Computed values

According to r2SCAN+rVV10 with HSE06 band edges, cubic AlAs(110) on top of tetragonal SnO2(110), fit 2 has a valence offset (film less substrate) of 2.46 eV and a conduction offset (film less substrate) of 1.58 eV.
According to r2SCAN+rVV10 with HSE06 band edges, cubic CdO(100) on top of TiO2(100) [P42/mnm] has a valence offset (film less substrate) of 1.00 eV and a conduction offset (film less substrate) of -1.49 eV.
At the r2SCAN+rVV10 with HSE06 band edges level, cubic BaSe(100) on top of tetragonal SnO2(100), fit 2 shows a valence offset (film less substrate) of 2.10 eV and a conduction offset (film less substrate) of 1.92 eV.
According to r2SCAN+rVV10 with HSE06 band edges, orthorhombic GdAlO3(100) on top of orthorhombic GeS(001) (remark: 4f levels left out) has a valence offset (film less substrate) of -2.62 eV and a conduction offset (film less substrate) of 2.53 eV.